Simulation summary

| Compound | Space group | Case | Functional | Remark | E_surf [J/m²] |
|---|---|---|---|---|---|
| ordered PdSi0.5Ge0.5 | Pmc2_1 | (0 1 0) facet, t_film = 18.5 Å | LDA | doubtful: it includes the strain energy of another functional's geometry | 1.98 |